ordered Sr0.2Ca0.8S(100) surface (space group #12) (d_slab = 5.8 Å) was studied in DFT (LDA), where its electron affinity (EA) equals 3.52 eV.
rock-salt SrS(001) surface (space group #225) (d_slab = 12.0 Å) was studied in DFT-r2SCAN, where its electron affinity (EA) equals 1.79 eV.